Simulation summary

Sb on InAlP2(001); DFT-r2SCAN; interfacial energy 0.63 J m-2
a-Ta<sub>0.9</sub>Zr<sub>0.1</sub>O<sub>2.45</sub>/GaP; DFT-r2SCAN (remark: a learned potential made the glass; this method failed its lab check); dielectric film density 6.536 g/cm3; optical permittivity of the dielectric 3.876